Calculated properties

Crystal	Case	Functional	Remark	Result
amorphous Ga-Zn oxide (Ga:Zn = 5:1)	O atom (bonded to 2 Ga and 1 Zn at 1.81 to 2.02 Å), defect-free, quenched sample 3	r²SCAN with semicore states	such values missed their lab check; a learned potential made the glass	quadrupole coupling C_Q of ¹⁷O 4.07 MHz
amorphous 1:3:6 indium-gallium-zinc oxide	O atom (bonded to 1 Ga and 3 Zn; 3.67 Å from the defect) at an O vacancy (charge +2; the missing O was bonded to 1 In and 3 Zn; nearest metals Zn at 2.2 Å, Zn at 2.2 Å, Zn at 2.3 Å, In at 2.4 Å and Zn at 3.0 Å)	HSE06 on r²SCAN geometries	such values missed their lab check; a learned potential made the glass; includes a lasting rearrangement of the glass	quadrupole coupling C_Q of ¹⁷O -1.99 MHz
amorphous InZnO_x (In/Zn = 1/5)	O atom (bonded to 1 In and 3 Zn at 2.02 to 2.09 Å), sample 5, generated by quenching, no defect introduced	r²SCAN with semicore states	such values missed their lab check; a learned potential made the glass	quadrupole coupling C_Q of ¹⁷O -2.94 MHz
amorphous Ga-Zn oxide (Ga:Zn = 1:1)	O atom (of a hydroxyl; neighbours Ga at 1.88 Å (which has 4 O), Zn at 1.99 Å (4 O); H at 0.985 Å; 0.99 Å from the defect) at interstitial H (charge -1; as a hydroxyl; nearest metals Zn at 2.4 Å, Ga at 2.5 Å, Ga at 2.6 Å, Zn at 2.6 Å and Ga at 2.9 Å)	r2SCAN	such values missed their lab check; a learned potential made the glass; metals trap two of the electrons	quadrupole coupling C_Q of ¹⁷O 6.62 MHz; field-gradient asymmetry η 0.76